{"compound": "β-Si₃N₄(0001) with surface group densities of 6.0 nm⁻² for NH₂ and 6.0 nm⁻² for NH", "system": "etch step (*N)GeF3 + HF(g) → *NH + GeF4(g) (HF breaking the last Ge-N back bond; once the site has reacted with 2 HF; Ge in place of the reacting Si atom; the site also has a dative bond to *NH; the site also has a dative bond to *NH2), 1.50 nm² cell", "method": "r²SCAN+rVV10", "remark": "other bonds change too; the reference surface relaxed to a lower form", "newly formed N–H bond distance in the product state [angstrom]": 1.01}